DFT results

We ran HSE06 on PdHfS3 (C2/m, #12) and found that its calculated band gap is 0.00 eV.